Formula & Case & Theory & Remark & Bond length Ru-O [Å] & Shortest bond length Ru-Ru [Å] & Longest bond length Ru-Ru [Å] & Bond length Ru-C (to the adsorbate) [Å] \\
\hline
Ru(0001), with a quarter layer of O in hcp hollows (2×2) & surface Ru atom (bonded to O and 9 Ru, and to C of the adsorbate; 1.1 Å below the adsorbate-free surface's top heavy atom) beside reacted CF2 (split into CF (on Ru) and F (on Ru)), coverage 0.99 per nm² & r2SCAN+rVV10 & other products may be lower & 2.03 & 2.59 & 2.83 & 2.02 \\